Calculated properties

ωB97M-V//ωB97X-D3(BJ) gives gaseous Re(OMe) (name: methoxorhenium) a Re 5d share of the extra electron's orbital in the relaxed anion of 35 %, a Re 6s share of the extra electron's orbital in the relaxed anion of 24 %, a O 2p share of the extra electron's orbital in the relaxed anion of 14 %, a share of the extra electron's orbital in the relaxed anion that lies outside the free atoms' occupied shells of 22 % and a root-mean-square radius of the extra electron's orbital in the relaxed anion of 2.0 Å.
ωB97M-V//ωB97X-D3(BJ) gives gaseous ReO3(OMe) (name: methoxotrioxorhenium) a Re 5d share of the extra electron's orbital in the relaxed anion of 50 %, a O 2p share of the extra electron's orbital in the relaxed anion of 36 %, a Re 6s share of the extra electron's orbital in the relaxed anion of 4 %, a share of the extra electron's orbital in the relaxed anion that lies outside the free atoms' occupied shells of 4 % and a root-mean-square radius of the extra electron's orbital in the relaxed anion of 1.6 Å.
ωB97M-V//ωB97X-D3(BJ) gives gaseous ReO2Me (name: methyldioxorhenium) a Re 5d share of the extra electron's orbital in the relaxed anion of 65 %, a Re 6s share of the extra electron's orbital in the relaxed anion of 29 %, a O 2p share of the extra electron's orbital in the relaxed anion of 4 % and a root-mean-square radius of the extra electron's orbital in the relaxed anion of 1.5 Å.
ωB97M-V//ωB97X-D3(BJ) predicts that gaseous ReO(OMe) (name: methoxooxorhenium) has a Re 5d share of the extra electron's orbital in the relaxed anion of 100 % and a root-mean-square radius of the extra electron's orbital in the relaxed anion of 1.2 Å.
ωB97M-V//ωB97X-D3(BJ) predicts that gaseous ReO(NMe2) (name: (dimethylamido)oxorhenium) has a Re 5d share of the extra electron's orbital in the relaxed anion of 95 % and a root-mean-square radius of the extra electron's orbital in the relaxed anion of 1.3 Å.
ωB97M-V//ωB97X-D3(BJ) gives gaseous ReO2F (name: fluorodioxorhenium) a Re 5d share of the extra electron's orbital in the relaxed anion of 71 %, a O 2p share of the extra electron's orbital in the relaxed anion of 16 %, a F 2p share of the extra electron's orbital in the relaxed anion of 7 % and a root-mean-square radius of the extra electron's orbital in the relaxed anion of 1.4 Å.
ωB97M-V//ωB97X-D3(BJ) gives gaseous ReO3(NH2) (name: amidotrioxorhenium) a Re 5d share of the extra electron's orbital in the relaxed anion of 49 %, a O 2p share of the extra electron's orbital in the relaxed anion of 38 %, a Re 6s share of the extra electron's orbital in the relaxed anion of 4 %, a share of the extra electron's orbital in the relaxed anion that lies outside the free atoms' occupied shells of 5 % and a root-mean-square radius of the extra electron's orbital in the relaxed anion of 1.6 Å.